Simulation summary

MS2 predicts that Zn4OTe3 (P-43m) has a density of states within about 0.4 eV of the Fermi level of 0.302 states/eV per atom. HSE06 predicts that VRh (P2/m) has a density of states within about 0.4 eV of the Fermi level of 0.480 states/eV per atom.